When orthorhombic SmV2O6(IO3) (space group Pbcm) is calculated with r2SCAN, the electron effective mass m* is 4.90 m0.
When monoclinic Cs2CdV2O6Cl2 (space group Cm) is calculated with r²SCAN + SOC, the band gap Eg including spin-orbit coupling (r2SCAN) is 3.22 eV.